Simulation summary

DFT-PBEsol run on monoclinic CaY2Se4 in P2/m finished: average distance between Se and its 4 nearest neighbours = 2.861 Å
PET-OMat-S (machine-learned potential) run on cubic KPb2 in Fd-3m, neutral K monovacancy, 24-atom cell, K-rich finished: energy of formation = 0.99 eV
DFT (LDA) run on zinc-blende CdS in F-43m (remark: doubtful) finished: mean high-frequency relative permittivity = 7.088, long-wavelength refractive index n∞ averaged over polarisation directions = 2.662; vs experiment: electronic permittivity 5.27 (zincblende), refractive index 2.5 (hawleyite, at 589 nm)
DFT-r2SCAN run on NiFe in R-3m, (11-20) surface, 7.6 Å film finished: magnetic moment per atom = 1.85 μ_B/atom
DFT-PBE run on tetragonal Sr2TiSnO6 in I4/m, Sb incorporated on the Sn sublattice, 1 in 4 (remark: doubtful) finished: total spin magnetic moment of the cell = 0.108 Bohr magnetons, largest single-site spin moment (m_max) = 0.025 Bohr magnetons
DFT-r2SCAN run on monoclinic Ru4Cu3Al3 in C2/m finished: closest atom–atom distance = 2.450 Å
DFT-r2SCAN run on tetragonal BaCdAsF in P4/nmm finished: volume per atom = 23.5 Å^3/atom
DFT-PBE run on orthorhombic FeNiB2 (010) surface in Pmc2_1, 7.9 Å film (remark: doubtful) finished: mean nearest-neighbor separation = 1.917 Å, z_max − z_min of the slab's atomic positions = 6.648 Å, closest atom–atom distance = 1.697 Å